Calculated properties

We ran r2SCAN molecular dynamics on one impact of a neutral 35 eV Ar atom on pristine amorphous Al2O3 surface (θ_i = 0°, aim point 0.1 Å off the centre of the largest gap between the top atoms, impact parameters 0.60 Å to O (1.6 Å below the top) and 1.78 Å to Al (1.7 Å below the top), T = 0 K) (remark: one trajectory, not a mean; a learned potential made the glass) and found that its largest depth attained by Ar along the inward normal from the uppermost host atom (negative above it) is 2.44 angstrom, its r_min(projectile–Al) over the trajectory is 2.04 angstrom, its r_min(projectile–O) over the trajectory is 1.59 angstrom, its maximum Al recoil energy in the slab is 2.84 eV and its maximum O recoil energy in the slab is 11.99 eV.